Simulation summary

Within r2SCAN, Ir₆CrV (P4/mmm) is found to have an atomic volume of 13.9 Å³/atom. RbAgHgTe2 (I-4m2) was studied in r2SCAN, where its reciprocal of the direction-averaged inverse hole effective mass equals 0.971 m0. Within mBJ, Cs₃AsO₄ (Imm2) (remark: doubtful) is found to have a reciprocal of the direction-averaged inverse hole effective mass of 5.715 m0. Within r²SCAN+D3(BJ), C20H28S4 (P-1) (remark: doubtful: the cell isn't fully relaxed) is found to have a conduction-band effective mass of 1.38 m0. Within PBEsol, MnB₂ (P6/mmm) (lattice parameters set to NbB₂ values) is found to have a N(E) within ~0.2 eV of EF of 0.543 states/eV per atom, an average band velocity magnitude at EF of 2.936 10⁵ m/s, a spin polarization near the Fermi level of 38.52 %, a polycrystalline shear modulus in the Voigt-Reuss-Hill approximation of 55.80 GPa, an isotropic Young's modulus in the Voigt–Reuss–Hill (VRH) scheme of 119.5 GPa and an elastic constant C11 of 306.4 GPa. SnCa₆SiO₂ (P4/mmm) (biaxial ε∥ = -2.4%, (110) plane) was studied in r2SCAN, where its atomic volume equals 20.9 Å³/atom. Co₂Mn₁₃ (C2/m) was studied in r2SCAN (remark: doubtful), where its N(E) within ~0.4 eV of EF equals 0.743 states/eV per atom, its spin polarization near the Fermi level equals -14.93 % and its maximum atom-resolved spin moment equals 3.886 μB. Within optPBE-vdW, Sr3PbSn2O9 (P-3m1) (on the lattice of Ba3PbSn2O9) is found to have a N(E) within ~0.4 eV of EF of 0.257 states/eV per atom. A sheet of B2NSb (+0.75% biaxial strain in its plane) was studied in PBE0@PBE, where its conduction band minimum below the vacuum level equals 3.70 eV. LuYLi₂S₄ (I4̄m2) was studied in r2SCAN, where its median energy of optical transitions equals 6.463 eV. Within r²SCAN+D3(BJ), C₉H₉ClO₃ (P2₁) (at 2 gigapascals) is found to have a calculated energy gap of 3.26 eV. Within rev-vdW-DF2, GeCl₃ (R3̄) is found to have an atomic volume of 29.9 Å³/atom. Within MS0, Al₄HgP₄Te (R3m) is found to have an E_form of -0.60 eV per atom. ordered PuSe₀.₂₅S₀.₇₅ (Pm3̄m) (biaxial ε∥ = +0.8%, (001) plane) was studied in SevenNet-l3i5 (machine-learned potential), where its energy difference ΔE with respect to the unstrained lattice equals 1.505 meV per atom and its average of the two in-plane principal stresses (tension taken as positive) equals 1.305 GPa. HgZnPb₂Te₄ (P2/m) (at 1.5 gigapascals) was studied in PET-OMAD-S (machine-learned potential), where its atomic volume equals 28.0 Å³/atom. In₄Fe (Im3̄m) was studied in optB86b-vdW, where its magnetic moment per atom equals 0.36 μ_B/atom. Within HSE06+D3, CSe2 (P42/mnm) (at 1 GPa) is found to have a lowest Γ-point phonon frequency excluding acoustic modes (imaginary reported as negative) of 32.16 cm^-1. Within PET-OMat-S (machine-learned potential), AlAg₈ (I4/mmm) is found to have an E_form of -0.04 eV per atom. Sn₄GeSiC₂ (Pm) (at 4 gigapascals) was studied in TM, where its calculated energy gap equals 0.00 eV. Within r2SCAN, Sn4GeSi3 (Cm) (+0.8% biaxial strain in the (001) plane) is found to have a largest Si–ligand distance in the first coordination shell of 2.696 Å and an εzz (z normal to the (001) plane) of -0.578 %. Within r2SCAN, SnAgRhZr (F4̄3m) is found to have an E_form of -0.47 eV per atom. Within PET-OMat-S (machine-learned potential), Al₄Co₄TaTi₃ (Pmm2) (biaxial ε∥ = +1%, (001) plane) is found to have an energy difference ΔE with respect to the unstrained lattice of 1.368 meV per atom and an average of the two in-plane principal stresses (tension taken as positive) of 1.633 GPa. C₁₄H₄S₁₂ (P1̄) (biaxial ε∥ = -3%, (001) plane) was studied in r2SCAN (remark: doubtful), where its reciprocal of the direction-averaged inverse hole effective mass equals 1.509 m0. CO₂-III (Cmce) (at 6 gigapascals) was studied in LDA, where its calculated energy gap equals 5.52 eV.